First-principles data

crystal	symmetry	theory	magnetic moment [μB/atom]
PdGeTe3	R-3m	r2SCAN+rVV10	0.00